DFT results

tetragonal Ba3Rh4Sn16 (I4/mmm, #139) / DFT-r2SCAN / theoretical band gap with spin-orbit coupling: 0.00 eV